Computed values

Calculations on rocksalt BaO [Fm-3m, No. 225] ((001) in-plane biaxial strain of +0.5%) with PBEsol yield an energy relative to the unstrained cell of 0.414 meV/atom and a mean in-plane stress, positive in tension of 0.737 GPa.

With optB88-vdW, we obtain for c-BN (-1.2% [001] uniaxial strain) an energy relative to the unstrained cell of 2.058 meV/atom and a uniaxial stress, positive in tension of -8.710 GPa.

With r2SCAN, we obtain for orthorhombic AgAlO2 ([001]–[010] shear strain: +2.4%) an energy relative to the unstrained cell of 0.858 meV/atom and a shear stress of 0.904 GPa.

With r2SCAN, we obtain for CdSnSb2 [I-42d, No. 122] (+2.4% biaxial (100) strain at constant perpendicular cell length) an energy relative to the unstrained cell of 11.15 meV/atom and a mean in-plane stress, positive in tension of 2.010 GPa.

Calculations on Sc2Se3 [Pnma, No. 62] ((001) in-plane biaxial strain of +1.5%) with PBEsol yield an energy relative to the unstrained cell of 4.068 meV/atom and a mean in-plane stress, positive in tension of 2.098 GPa.

Calculations on ordered TlI0.5Cl0.5 [Amm2, No. 38] (+1% biaxial (001) strain at constant perpendicular cell length) with LDA yield an energy relative to the unstrained cell of 1.283 meV/atom and a mean in-plane stress, positive in tension of 0.629 GPa.

With r²SCAN+D3(BJ), we obtain for InSiTe3 [P-31m, No. 162] ((0001) in-plane biaxial strain of +2.4%) an energy relative to the unstrained cell of 10.95 meV/atom and a mean in-plane stress, positive in tension of 2.239 GPa.

Calculations on ordered Mg0.75Zn0.25O [Cmmm, No. 65] ((001) in-plane biaxial strain of -1%) with r2SCAN yield an energy relative to the unstrained cell of 2.486 meV/atom and a mean in-plane stress, positive in tension of -4.068 GPa.

Calculations on SiS2 [Pna21, No. 33] ((001) in-plane biaxial strain of +0.75%) with SCAN+rVV10 yield an energy relative to the unstrained cell of 0.474 meV/atom and a mean in-plane stress, positive in tension of 0.589 GPa.

With GFN1-xTB (tight binding), we obtain for In4NAs3 [R3m, No. 160] ((0001) in-plane biaxial strain of -2.4%) an energy relative to the unstrained cell of 7.416 meV/atom and a mean in-plane stress, positive in tension of -1.922 GPa.

With LDA, we obtain for Li2SnO3 [Cmmm, No. 65] (+2.4% [100] uniaxial strain, lateral dimensions fixed) an energy relative to the unstrained cell of 5.051 meV/atom and a uniaxial stress, positive in tension of 6.230 GPa.

With HISS, we obtain for Ga2Al4N3As3 [Cm] (+0.8% uniaxial strain along [100]) an energy relative to the unstrained cell of 0.304 meV/atom and a uniaxial stress, positive in tension of 0.855 GPa.

Calculations on Cs2Ac2SeS3 [Pm, No. 6] (+1.6% [100] uniaxial strain, lateral dimensions fixed) with PBEsol yield an energy relative to the unstrained cell of 1.815 meV/atom and a uniaxial stress, positive in tension of 1.039 GPa.

With WC, we obtain for BC8 Si ((001) in-plane biaxial strain of -0.8%) an energy relative to the unstrained cell of 1.475 meV/atom and a mean in-plane stress, positive in tension of -1.546 GPa.

With PET-OMat-S (machine-learned potential), we obtain for Ga3AlP2Sb2 [P3m1, No. 156] (+1% [11-20] uniaxial strain) an energy relative to the unstrained cell of 0.577 meV/atom and a uniaxial stress, positive in tension of 0.749 GPa.

Calculations on Mg2Al2Te4Se [P-3m1, No. 164] (+1% [1-100] uniaxial strain, lateral dimensions fixed) with rVV10 yield an energy relative to the unstrained cell of 0.611 meV/atom and a uniaxial stress, positive in tension of 0.663 GPa.